Relaxed structures from a DFT study of interstitial F at the 1/2⟨110⟩ edge dislocation in Pd (Fm-3m)

They can include metastable forms and reference structures, such as a clean host or a free molecule. Learned potentials proposed many of the starting structures, and made any amorphous part.

The defect in the dipole's cell (FPd744), relaxed in PBEsol with the first 506 atoms held:
745
Lattice="42.7653 0 0 0.0709 26.8455 2.3746 0 0 9.4982" pbc="T T T"
Pd 19.952 1.072 0.744
Pd 17.099 1.223 0.717
Pd 42.672 1.163 0.729
Pd 2.759 1.301 0.702
Pd 5.615 1.403 0.681
Pd 8.49 1.445 0.675
Pd 11.375 1.429 0.677
Pd 14.242 1.353 0.69
Pd 28.56 7.422 0.691
Pd 31.296 7.415 0.692
Pd 34.032 7.45 0.688
Pd 25.825 7.469 0.686
Pd 36.768 7.527 0.678
Pd 23.094 7.56 0.677
Pd 17.703 7.836 0.699
Pd 2.09 7.926 0.721
Pd 15.075 7.994 0.783
Pd 4.701 8.055 0.832
Pd 12.482 8.064 0.921
Pd 9.889 8.043 1.013
Pd 7.291 8.064 0.969
Pd 1.243 3.424 1.444
Pd 15.761 3.484 1.424
Pd 4.111 3.552 1.403
Pd 7.01 3.616 1.367
Pd 9.948 3.619 1.358
Pd 12.875 3.589 1.381
Pd 24.288 3.066 1.517
Pd 38.33 3.146 1.502
Pd 21.464 3.19 1.493
Pd 18.623 3.336 1.463
Pd 41.16 3.28 1.475
Pd 27.237 9.691 1.487
Pd 29.941 9.666 1.484
Pd 32.646 9.678 1.485
Pd 35.349 9.732 1.488
Pd 24.538 9.759 1.493
Pd 38.043 9.832 1.492
Pd 21.853 9.876 1.502
Pd 19.187 10.027 1.525
Pd 40.721 9.968 1.505
Pd 0.616 10.122 1.538
Pd 16.535 10.191 1.566
Pd 3.267 10.27 1.586
Pd 5.924 10.349 1.65
Pd 13.882 10.313 1.624
Pd 0.483 16.94 1.633
Pd 19.348 16.853 1.617
Pd 16.674 16.993 1.633
Pd 3.171 17.056 1.639
Pd 5.872 17.128 1.643
Pd 11.281 17.143 1.644
Pd 13.982 17.092 1.639
Pd 8.577 17.154 1.645
Pd 11.226 10.348 1.686
Pd 8.577 10.352 1.699
Pd 8.475 5.786 1.98
Pd 11.438 5.781 2
Pd 14.426 5.729 2.107
Pd 5.493 5.775 2.059
Pd 39.642 5.413 2.242
Pd 20.17 5.457 2.229
Pd 42.453 5.544 2.21
Pd 17.334 5.599 2.187
Pd 2.546 5.68 2.16
Pd 25.754 5.236 2.28
Pd 28.529 5.183 2.29
Pd 31.3 5.176 2.292
Pd 34.073 5.216 2.284
Pd 22.97 5.331 2.259
Pd 36.852 5.298 2.267
Pd 23.247 12.076 2.317
Pd 20.579 12.222 2.337
Pd 39.332 12.167 2.324
Pd 41.996 12.32 2.348
Pd 4.317 26.004 2.342
Pd 12.827 26.043 2.337
Pd 7.152 26.075 2.332
Pd 9.99 26.089 2.332
Pd 17.918 12.384 2.362
Pd 1.894 12.47 2.375
Pd 15.253 12.525 2.39
Pd 4.564 12.58 2.404
Pd 7.238 12.622 2.434
Pd 9.909 12.623 2.443
Pd 12.581 12.602 2.422
Pd 4.473 19.346 2.444
Pd 15.414 19.299 2.449
Pd 7.209 19.397 2.438
Pd 9.945 19.406 2.438
Pd 12.681 19.374 2.441
Pd 21.361 25.654 2.402
Pd 41.402 25.748 2.385
Pd 18.509 25.806 2.376
Pd 1.48 25.888 2.362
Pd 15.665 25.943 2.352
Pd 18.136 19.185 2.457
Pd 1.74 19.254 2.455
Pd 9.933 1.444 3.05
Pd 21.734 7.62 3.048
Pd 38.132 7.58 3.047
Pd 40.849 7.706 3.042
Pd 21.376 0.997 3.132
Pd 18.526 1.148 3.105
Pd 41.248 1.09 3.115
Pd 1.333 1.235 3.09
Pd 15.671 1.293 3.078
Pd 4.186 1.359 3.065
Pd 7.05 1.432 3.051
Pd 12.811 1.399 3.056
Pd 27.192 7.44 3.064
Pd 29.928 7.414 3.066
Pd 32.664 7.428 3.065
Pd 24.458 7.51 3.056
Pd 35.4 7.484 3.058
Pd 0.767 7.849 3.065
Pd 19.036 7.759 3.056
Pd 16.382 7.917 3.107
Pd 3.401 8 3.143
Pd 21.947 14.417 3.14
Pd 13.777 8.047 3.224
Pd 40.634 14.519 3.158
Pd 19.286 14.579 3.166
Pd 0.533 14.671 3.181
Pd 16.62 14.729 3.186
Pd 3.207 14.797 3.197
Pd 13.942 14.833 3.203
Pd 5.89 14.87 3.212
Pd 8.575 14.893 3.223
Pd 11.259 14.882 3.219
Pd 3.027 21.535 3.233
Pd 16.91 21.475 3.249
Pd 5.805 21.612 3.218
Pd 8.577 21.646 3.212
Pd 11.348 21.633 3.215
Pd 14.124 21.575 3.226
Pd 5.997 8.076 3.279
Pd 19.713 21.346 3.279
Pd 0.238 21.423 3.258
Pd 8.589 8.047 3.383
Pd 11.187 8.053 3.356
Pd 8.476 3.621 3.733
Pd 11.417 3.611 3.74
Pd 17.194 3.412 3.819
Pd 42.581 3.352 3.835
Pd 2.674 3.493 3.799
Pd 14.322 3.546 3.776
Pd 5.555 3.595 3.758
Pd 22.878 3.124 3.88
Pd 39.743 3.211 3.863
Pd 20.046 3.261 3.853
Pd 25.887 9.719 3.865
Pd 28.589 9.673 3.86
Pd 31.293 9.667 3.858
Pd 33.998 9.699 3.861
Pd 23.193 9.812 3.871
Pd 36.698 9.776 3.864
Pd 20.518 9.949 3.886
Pd 39.384 9.897 3.871
Pd 42.053 10.044 3.894
Pd 17.86 10.109 3.918
Pd 1.941 10.2 3.935
Pd 4.595 10.321 3.991
Pd 12.553 10.34 4.032
Pd 15.209 10.262 3.968
Pd 20.678 16.774 3.976
Pd 18.014 16.927 4.001
Pd 41.91 16.87 4
Pd 1.825 17.003 4.012
Pd 15.33 17.049 4.011
Pd 4.52 17.098 4.015
Pd 7.224 17.146 4.019
Pd 12.632 17.124 4.016
Pd 9.929 17.153 4.02
Pd 18.42 23.614 4.015
Pd 1.553 23.69 3.998
Pd 15.594 23.741 3.99
Pd 4.367 23.796 3.978
Pd 12.782 23.831 3.973
Pd 7.174 23.86 3.968
Pd 9.977 23.872 3.967
Pd 9.901 10.349 4.076
Pd 7.252 10.355 4.055
Pd 6.989 5.788 4.382
Pd 9.954 5.783 4.352
Pd 12.933 5.767 4.423
Pd 4.006 5.738 4.491
Pd 15.892 5.67 4.529
Pd 24.363 5.279 4.645
Pd 21.572 5.391 4.62
Pd 38.245 5.352 4.63
Pd 18.758 5.527 4.585
Pd 41.043 5.477 4.601
Pd 1.108 5.613 4.563
Pd 27.142 5.204 4.661
Pd 29.914 5.174 4.666
Pd 32.686 5.19 4.664
Pd 35.461 5.252 4.652
Pd 24.585 12.019 4.683
Pd 21.912 12.145 4.7
Pd 37.998 12.097 4.69
Pd 40.665 12.242 4.71
Pd 19.249 12.303 4.723
Pd 0.562 12.397 4.736
Pd 42.824 25.82 4.747
Pd 17.086 25.878 4.738
Pd 2.899 25.951 4.726
Pd 5.735 26.046 4.71
Pd 14.246 25.999 4.718
Pd 8.571 26.089 4.706
Pd 11.409 26.073 4.708
Pd 3.228 12.533 4.763
Pd 16.587 12.46 4.75
Pd 5.901 12.609 4.794
Pd 8.574 12.625 4.817
Pd 11.244 12.617 4.81
Pd 13.917 12.572 4.78
Pd 19.489 19.117 4.83
Pd 0.378 19.195 4.834
Pd 16.778 19.246 4.829
Pd 3.105 19.305 4.824
Pd 14.048 19.342 4.819
Pd 5.841 19.377 4.815
Pd 8.577 19.406 4.812
Pd 11.313 19.395 4.813
Pd 19.934 25.73 4.764
Pd 5.615 1.403 5.43
Pd 8.49 1.445 5.424
Pd 11.375 1.429 5.426
Pd 14.242 1.353 5.44
Pd 28.56 7.422 5.44
Pd 31.296 7.415 5.441
Pd 34.032 7.45 5.437
Pd 25.825 7.469 5.435
Pd 36.768 7.527 5.427
Pd 23.094 7.56 5.426
Pd 39.493 7.641 5.417
Pd 20.381 7.686 5.423
Pd 17.703 7.836 5.448
Pd 42.196 7.776 5.423
Pd 19.952 1.072 5.493
Pd 17.099 1.223 5.466
Pd 42.672 1.163 5.478
Pd 2.759 1.301 5.452
Pd 2.09 7.926 5.47
Pd 15.075 7.994 5.532
Pd 20.617 14.498 5.528
Pd 41.965 14.597 5.545
Pd 4.701 8.055 5.581
Pd 1.869 14.739 5.564
Pd 17.954 14.658 5.551
Pd 4.548 14.841 5.579
Pd 15.282 14.788 5.569
Pd 7.233 14.886 5.593
Pd 9.917 14.891 5.597
Pd 12.601 14.864 5.586
Pd 18.308 21.413 5.638
Pd 1.634 21.482 5.619
Pd 15.515 21.529 5.611
Pd 4.417 21.579 5.599
Pd 7.191 21.635 5.588
Pd 9.963 21.645 5.587
Pd 12.735 21.609 5.594
Pd 7.291 8.064 5.718
Pd 12.482 8.064 5.67
Pd 9.889 8.043 5.763
Pd 7.01 3.616 6.116
Pd 9.948 3.619 6.107
Pd 12.875 3.589 6.13
Pd 21.464 3.19 6.242
Pd 18.623 3.336 6.212
Pd 41.16 3.28 6.225
Pd 1.243 3.424 6.193
Pd 15.761 3.484 6.173
Pd 4.111 3.552 6.153
Pd 27.237 9.691 6.236
Pd 29.941 9.666 6.233
Pd 32.646 9.678 6.234
Pd 35.349 9.732 6.237
Pd 24.538 9.759 6.242
Pd 38.043 9.832 6.241
Pd 24.288 3.066 6.266
Pd 38.33 3.146 6.251
Pd 21.853 9.876 6.251
Pd 19.187 10.027 6.274
Pd 40.721 9.968 6.254
Pd 0.616 10.122 6.287
Pd 16.535 10.191 6.316
Pd 3.267 10.27 6.336
Pd 5.771 23.834 6.346
Pd 8.575 23.873 6.341
Pd 11.379 23.858 6.343
Pd 5.924 10.349 6.399
Pd 11.226 10.348 6.435
Pd 13.882 10.313 6.373
Pd 8.577 10.352 6.448
Pd 0.483 16.94 6.382
Pd 19.348 16.853 6.366
Pd 16.674 16.993 6.382
Pd 3.171 17.056 6.388
Pd 5.872 17.128 6.392
Pd 11.281 17.143 6.393
Pd 13.982 17.092 6.388
Pd 8.577 17.154 6.395
Pd 19.839 23.541 6.404
Pd 0.141 23.626 6.385
Pd 2.961 23.748 6.362
Pd 17.005 23.681 6.376
Pd 14.187 23.792 6.355
Pd 8.475 5.786 6.729
Pd 11.438 5.781 6.749
Pd 5.493 5.775 6.808
Pd 17.334 5.599 6.937
Pd 2.546 5.68 6.909
Pd 14.426 5.729 6.856
Pd 25.754 5.236 7.029
Pd 28.529 5.183 7.039
Pd 31.3 5.176 7.041
Pd 34.073 5.216 7.034
Pd 22.97 5.331 7.008
Pd 36.852 5.298 7.016
Pd 39.642 5.413 6.991
Pd 20.17 5.457 6.978
Pd 42.453 5.544 6.959
Pd 23.247 12.076 7.066
Pd 20.579 12.222 7.086
Pd 39.332 12.167 7.073
Pd 41.996 12.32 7.097
Pd 17.918 12.384 7.111
Pd 1.894 12.47 7.124
Pd 15.253 12.525 7.139
Pd 41.402 25.748 7.134
Pd 18.509 25.806 7.125
Pd 1.48 25.888 7.111
Pd 15.665 25.943 7.102
Pd 4.317 26.004 7.091
Pd 12.827 26.043 7.086
Pd 7.152 26.075 7.082
Pd 9.99 26.089 7.081
Pd 4.564 12.58 7.153
Pd 7.238 12.622 7.183
Pd 9.909 12.623 7.192
Pd 12.581 12.602 7.171
Pd 18.136 19.185 7.206
Pd 1.74 19.254 7.204
Pd 4.473 19.346 7.193
Pd 15.414 19.299 7.198
Pd 7.209 19.397 7.187
Pd 9.945 19.406 7.187
Pd 12.681 19.374 7.19
Pd 21.361 25.654 7.152
Pd 1.333 1.235 7.839
Pd 15.671 1.293 7.827
Pd 4.186 1.359 7.814
Pd 7.05 1.432 7.799
Pd 9.933 1.444 7.799
Pd 12.811 1.399 7.805
Pd 27.192 7.44 7.813
Pd 29.928 7.414 7.815
Pd 32.664 7.428 7.814
Pd 24.458 7.51 7.805
Pd 35.4 7.484 7.807
Pd 21.734 7.62 7.797
Pd 38.132 7.58 7.796
Pd 40.849 7.706 7.791
Pd 0.767 7.849 7.814
Pd 19.036 7.759 7.804
Pd 21.376 0.997 7.88
Pd 18.526 1.148 7.854
Pd 41.248 1.09 7.864
Pd 16.382 7.917 7.856
Pd 3.401 8 7.892
Pd 21.947 14.417 7.889
Pd 40.634 14.519 7.907
Pd 19.286 14.579 7.915
Pd 0.533 14.671 7.93
Pd 16.62 14.729 7.935
Pd 3.207 14.797 7.946
Pd 13.777 8.047 7.973
Pd 5.997 8.076 8.028
Pd 13.942 14.833 7.953
Pd 5.89 14.87 7.961
Pd 8.575 14.893 7.972
Pd 11.259 14.883 7.968
Pd 19.713 21.346 8.029
Pd 0.238 21.423 8.007
Pd 3.027 21.535 7.982
Pd 16.91 21.475 7.998
Pd 5.805 21.612 7.967
Pd 8.577 21.646 7.961
Pd 11.348 21.633 7.964
Pd 14.124 21.575 7.975
Pd 8.589 8.047 8.132
Pd 11.187 8.053 8.105
Pd 2.674 3.493 8.548
Pd 14.322 3.546 8.525
Pd 5.555 3.595 8.507
Pd 8.476 3.621 8.482
Pd 11.417 3.611 8.489
Pd 22.878 3.124 8.629
Pd 39.743 3.211 8.612
Pd 20.046 3.261 8.602
Pd 17.194 3.412 8.568
Pd 42.581 3.352 8.584
Pd 25.887 9.719 8.614
Pd 28.589 9.673 8.609
Pd 31.293 9.667 8.607
Pd 33.998 9.699 8.61
Pd 23.193 9.812 8.62
Pd 36.698 9.776 8.613
Pd 20.518 9.949 8.635
Pd 39.384 9.897 8.62
Pd 42.053 10.044 8.642
Pd 17.86 10.109 8.667
Pd 1.941 10.2 8.684
Pd 4.595 10.321 8.74
Pd 15.209 10.262 8.717
Pd 20.678 16.774 8.725
Pd 18.014 16.927 8.75
Pd 41.91 16.87 8.749
Pd 1.553 23.69 8.748
Pd 15.594 23.741 8.739
Pd 4.367 23.796 8.727
Pd 12.782 23.831 8.722
Pd 7.174 23.86 8.717
Pd 9.977 23.872 8.716
Pd 9.901 10.349 8.825
Pd 12.553 10.34 8.781
Pd 7.252 10.355 8.804
Pd 1.825 17.003 8.761
Pd 15.33 17.049 8.76
Pd 4.52 17.098 8.764
Pd 7.224 17.146 8.768
Pd 12.632 17.124 8.765
Pd 9.929 17.153 8.769
Pd 18.42 23.614 8.764
Pd 6.989 5.788 9.131
Pd 9.954 5.783 9.101
Pd 4.006 5.738 9.24
Pd 12.933 5.767 9.172
Pd 18.758 5.527 9.334
Pd 1.108 5.613 9.312
Pd 15.892 5.67 9.278
Pd 27.142 5.204 9.41
Pd 29.914 5.174 9.415
Pd 32.686 5.19 9.413
Pd 24.363 5.279 9.394
Pd 35.461 5.252 9.401
Pd 21.572 5.391 9.368
Pd 38.245 5.352 9.379
Pd 41.043 5.477 9.35
Pd 24.585 12.02 9.431
Pd 21.912 12.145 9.449
Pd 37.998 12.097 9.438
Pd 40.665 12.242 9.459
Pd 19.249 12.303 9.472
Pd 0.562 12.397 9.485
Pd 3.228 12.533 9.512
Pd 16.587 12.46 9.499
Pd 5.901 12.609 9.543
Pd 13.917 12.572 9.529
Pd 19.934 25.73 9.513
Pd 42.824 25.82 9.496
Pd 17.086 25.878 9.487
Pd 2.899 25.951 9.474
Pd 5.735 26.046 9.459
Pd 14.246 25.999 9.467
Pd 8.571 26.089 9.455
Pd 11.409 26.073 9.457
Pd 8.574 12.625 9.566
Pd 11.244 12.617 9.559
Pd 19.489 19.117 9.579
Pd 0.378 19.195 9.583
Pd 16.778 19.246 9.578
Pd 3.105 19.305 9.573
Pd 14.048 19.342 9.568
Pd 5.841 19.377 9.564
Pd 8.577 19.406 9.561
Pd 11.313 19.395 9.562
Pd 39.493 7.641 10.166
Pd 20.381 7.686 10.172
Pd 42.196 7.776 10.172
Pd 20.617 14.498 10.277
Pd 41.965 14.597 10.294
Pd 1.869 14.739 10.313
Pd 17.954 14.658 10.3
Pd 4.548 14.841 10.328
Pd 15.282 14.788 10.318
Pd 7.233 14.886 10.342
Pd 9.917 14.891 10.346
Pd 12.601 14.864 10.335
Pd 4.417 21.579 10.348
Pd 7.191 21.635 10.337
Pd 9.963 21.645 10.336
Pd 12.735 21.609 10.343
Pd 18.308 21.413 10.386
Pd 1.634 21.482 10.368
Pd 15.515 21.529 10.36
Pd 0.141 23.626 11.134
Pd 2.961 23.748 11.111
Pd 17.005 23.681 11.125
Pd 5.771 23.834 11.095
Pd 14.187 23.792 11.104
Pd 8.575 23.873 11.09
Pd 11.379 23.858 11.092
Pd 19.839 23.541 11.153
Pd 39.827 1.024 0.75
Pd 28.478 0.745 0.78
Pd 31.309 0.721 0.78
Pd 25.638 0.824 0.778
Pd 34.136 0.776 0.769
Pd 22.793 0.936 0.768
Pd 36.978 0.892 0.761
Pd 29.907 2.943 1.532
Pd 27.104 2.985 1.526
Pd 32.703 2.96 1.528
Pd 35.507 3.034 1.515
Pd 29.963 16.4 1.47
Pd 32.623 16.405 1.489
Pd 27.309 16.45 1.503
Pd 35.279 16.502 1.532
Pd 24.659 16.552 1.549
Pd 37.924 16.648 1.578
Pd 22.009 16.695 1.589
Pd 40.578 16.795 1.614
Pd 31.277 18.644 2.229
Pd 28.703 18.697 2.238
Pd 28.606 11.921 2.293
Pd 31.295 11.911 2.292
Pd 33.983 11.948 2.299
Pd 25.922 11.975 2.302
Pd 36.663 12.037 2.309
Pd 33.855 18.706 2.291
Pd 26.114 18.764 2.332
Pd 23.497 18.893 2.411
Pd 36.454 18.857 2.388
Pd 20.835 19.038 2.448
Pd 39.104 18.993 2.438
Pd 27.058 25.434 2.428
Pd 29.938 25.373 2.422
Pd 32.82 25.376 2.412
Pd 24.197 25.538 2.426
Pd 35.698 25.487 2.405
Pd 38.561 25.622 2.401
Pd 41.792 19.127 2.457
Pd 32.723 0.733 3.15
Pd 35.555 0.828 3.139
Pd 38.4 0.954 3.131
Pd 27.282 14.197 3.097
Pd 29.958 14.162 3.085
Pd 32.634 14.173 3.094
Pd 35.308 14.247 3.111
Pd 24.611 14.285 3.118
Pd 37.973 14.372 3.133
Pd 29.895 0.714 3.154
Pd 27.056 0.778 3.156
Pd 24.218 0.873 3.15
Pd 22.506 21.207 3.305
Pd 37.42 21.173 3.298
Pd 40.227 21.296 3.275
Pd 34.503 21.048 3.364
Pd 25.356 21.091 3.355
Pd 28.364 21.017 3.477
Pd 31.305 2.94 3.905
Pd 25.698 3.023 3.897
Pd 28.508 2.954 3.903
Pd 34.103 2.991 3.896
Pd 36.915 3.088 3.882
Pd 28.639 16.431 3.86
Pd 31.291 16.42 3.857
Pd 25.984 16.494 3.9
Pd 33.946 16.462 3.888
Pd 23.334 16.618 3.945
Pd 36.597 16.577 3.929
Pd 31.27 20.994 3.906
Pd 39.248 16.719 3.971
Pd 35.803 23.295 4.048
Pd 38.669 23.432 4.044
Pd 21.25 23.473 4.048
Pd 41.499 23.563 4.024
Pd 26.957 23.234 4.086
Pd 29.867 23.196 4.115
Pd 32.877 23.157 4.07
Pd 24.088 23.343 4.075
Pd 29.968 18.724 4.586
Pd 32.571 18.72 4.61
Pd 27.264 11.943 4.672
Pd 29.951 11.914 4.666
Pd 32.639 11.927 4.67
Pd 35.324 11.988 4.678
Pd 27.4 18.725 4.653
Pd 24.806 18.824 4.75
Pd 35.151 18.785 4.72
Pd 37.777 18.921 4.788
Pd 22.168 18.962 4.808
Pd 40.446 19.058 4.822
Pd 31.389 25.34 4.789
Pd 28.489 25.392 4.8
Pd 34.258 25.415 4.775
Pd 25.629 25.474 4.802
Pd 37.125 25.546 4.776
Pd 22.777 25.593 4.79
Pd 39.982 25.684 4.768
Pd 28.484 0.731 5.526
Pd 31.308 0.708 5.524
Pd 25.64 0.822 5.529
Pd 34.135 0.775 5.519
Pd 22.795 0.934 5.516
Pd 36.977 0.892 5.51
Pd 39.825 1.022 5.497
Pd 25.944 14.233 5.481
Pd 28.619 14.176 5.463
Pd 31.296 14.171 5.46
Pd 33.972 14.207 5.476
Pd 23.278 14.347 5.504
Pd 36.643 14.304 5.495
Pd 39.304 14.442 5.52
Pd 38.838 21.229 5.649
Pd 41.622 21.358 5.639
Pd 26.774 21.048 5.72
Pd 23.905 21.142 5.687
Pd 36.011 21.108 5.653
Pd 21.097 21.272 5.663
Pd 33.049 21.014 5.879
Pd 29.806 20.998 6.046
Pd 29.967 16.424 6.224
Pd 32.621 16.439 6.242
Pd 29.908 2.939 6.278
Pd 27.106 2.982 6.274
Pd 32.701 2.958 6.276
Pd 35.507 3.035 6.263
Pd 27.309 16.45 6.252
Pd 35.278 16.508 6.282
Pd 24.66 16.553 6.299
Pd 37.924 16.645 6.325
Pd 22.009 16.694 6.338
Pd 40.579 16.792 6.361
Pd 34.376 23.247 6.428
Pd 22.669 23.403 6.435
Pd 37.242 23.362 6.42
Pd 40.084 23.495 6.407
Pd 31.411 23.132 6.455
Pd 28.387 23.205 6.463
Pd 25.517 23.286 6.458
Pd 31.278 18.732 6.934
Pd 28.605 11.921 7.041
Pd 31.295 11.915 7.04
Pd 33.984 11.948 7.046
Pd 28.696 18.688 6.989
Pd 33.86 18.718 7.048
Pd 25.922 11.975 7.051
Pd 36.664 12.037 7.057
Pd 26.114 18.772 7.08
Pd 36.467 18.852 7.129
Pd 38.555 25.615 7.147
Pd 23.494 18.891 7.16
Pd 20.834 19.037 7.198
Pd 39.114 18.986 7.183
Pd 41.795 19.125 7.205
Pd 29.948 25.331 7.159
Pd 27.059 25.427 7.181
Pd 32.824 25.361 7.157
Pd 24.204 25.531 7.173
Pd 35.697 25.484 7.156
Pd 27.279 14.196 7.845
Pd 29.957 14.162 7.831
Pd 32.636 14.174 7.838
Pd 29.897 0.718 7.901
Pd 32.718 0.736 7.897
Pd 27.066 0.773 7.9
Pd 35.554 0.831 7.888
Pd 24.219 0.876 7.899
Pd 38.401 0.957 7.88
Pd 35.312 14.243 7.858
Pd 24.61 14.286 7.867
Pd 37.975 14.37 7.882
Pd 34.695 21.043 7.998
Pd 37.465 21.166 8.022
Pd 40.235 21.295 8.021
Pd 28.085 21.01 8.079
Pd 25.292 21.091 8.072
Pd 22.495 21.207 8.052
Pd 31.471 20.995 8.243
Pd 25.7 3.022 8.644
Pd 34.102 2.991 8.645
Pd 36.915 3.089 8.631
Pd 28.635 16.42 8.609
Pd 31.294 16.413 8.594
Pd 33.957 16.444 8.636
Pd 31.304 2.945 8.654
Pd 28.508 2.957 8.652
Pd 25.985 16.5 8.65
Pd 23.334 16.62 8.695
Pd 36.603 16.575 8.678
Pd 39.251 16.719 8.721
Pd 29.883 23.118 8.81
Pd 32.917 23.166 8.814
Pd 24.084 23.349 8.826
Pd 35.82 23.303 8.814
Pd 38.671 23.434 8.792
Pd 21.249 23.475 8.797
Pd 41.499 23.564 8.773
Pd 26.942 23.247 8.857
Pd 30.01 18.684 9.313
Pd 27.263 11.941 9.421
Pd 29.949 11.91 9.413
Pd 32.64 11.922 9.416
Pd 35.325 11.985 9.426
Pd 27.42 18.728 9.411
Pd 32.565 18.667 9.357
Pd 24.813 18.828 9.5
Pd 35.163 18.776 9.465
Pd 37.786 18.921 9.538
Pd 31.382 25.341 9.522
Pd 28.515 25.369 9.542
Pd 34.258 25.418 9.533
Pd 22.778 25.596 9.538
Pd 37.13 25.553 9.528
Pd 39.982 25.686 9.516
Pd 22.171 18.965 9.559
Pd 40.448 19.06 9.574
Pd 25.63 25.48 9.554
Pd 25.944 14.234 10.23
Pd 28.618 14.169 10.212
Pd 31.296 14.153 10.206
Pd 33.974 14.195 10.224
Pd 36.644 14.303 10.244
Pd 23.278 14.348 10.253
Pd 39.304 14.444 10.27
Pd 33.447 20.941 10.301
Pd 29.373 20.955 10.38
Pd 23.91 21.147 10.449
Pd 36.089 21.108 10.423
Pd 38.843 21.234 10.408
Pd 21.1 21.273 10.415
Pd 41.623 21.36 10.39
Pd 26.704 21.048 10.496
F 31.465 20.961 11.193
Pd 28.397 23.215 11.242
Pd 31.355 23.218 11.2
Pd 34.365 23.241 11.204
Pd 25.505 23.302 11.219
Pd 22.666 23.405 11.186
Pd 37.255 23.378 11.18
Pd 40.088 23.499 11.158
